DFT results

According to r²SCAN, an ordered substitutional alloy with Y occupying 1/16 of the Mo sites in molybdenum (Mo) [#229] (neutral Mo15Y supercell, space group Pm-3m, uniaxial tension along [100], transverse stresses relaxed) has a distance between the Mo-Mo neighbours that the load stretches most (at 12.5% tensile strain) of 3.796 Å, a distance between the Mo-Mo neighbours that the load stretches most (at 15% tensile strain) of 3.936 Å and a distance between the Mo-Mo neighbours that the load stretches most (at 17.5% tensile strain) of 4.074 Å.